Calculations on Ag3TlTiS4 [P-43m] with PBEsol yield a static dielectric constant κ of 9.2.

With r2SCAN, we obtain for Ba2BiTaO6 [R-3] a lowest photon energy hν with α ≥ 10 μm⁻¹ of 3.582 eV, a reflectivity R(λ = 589 nm) of 16.68 %, a refractive index at a wavelength of 589 nm of 2.380, an extinction coefficient κ (λ = 589 nm) of 0.000, a refractive index at a wavelength of 193 nm of 1.886 and an extinction coefficient κ (λ = 193 nm) of 1.519.